- α-quartz SiO2, lead-for-silicon substitution, charge -1, spin 1/2, about C1 symmetry, nucleus: O with 1 Si at 1.58 Å and 1 Pb at 2.13 Å, 2.13 Å from the atom with the most spin: HSE06 ¹⁷O principal hyperfine coupling constant (smallest in magnitude) -86.3 MHz, ¹⁷O HFC principal value Aii (second largest in magnitude) -86.5 MHz, ¹⁷O principal hyperfine coupling constant (largest in magnitude) -178 MHz, core contribution to the ¹⁷O Fermi contact term 24.4 MHz